{"compound": "Na6TeSeH2", "space_group": "Fm-3m", "method": "r2SCANh", "volume [A^3/atom]": 19}
{"compound": "ordered Zr₀.₅Ti₀.₅IrCoZn", "space_group": "P-4m2", "system": "Na_Zr center, 1 in 4", "method": "HSE06 hybrid DFT", "remark": "doubtful: it includes the strain energy of another functional's geometry", "ΔE_sub [eV]": 4.7}